Calculated properties

CaCu<sub>2</sub>GaGe in Imm2 / r2SCAN meta-GGA / wavelength of the dip in reflectivity 630 nm / reflectivity at the dip 47 %
K<sub>4</sub>CdPd<sub>3</sub>O<sub>8</sub> in C2/m / HSE06 hybrid DFT / computed band-gap energy 1.91 eV